wurtzite GaN [P63mc, no. 186], point defect Rh_Ga, charge -1, spin 3/2, about C3v symmetry, nucleus: Ga with 4 N at 1.95 Å, 5.19 Å from the atom with the most spin / PBEsol on HSE06 geometries / ⁶⁹Ga quadrupole coupling constant -0.64 MHz / ∫(ρ↑ − ρ↓) dV over the atom's Voronoi cell 0.004 electrons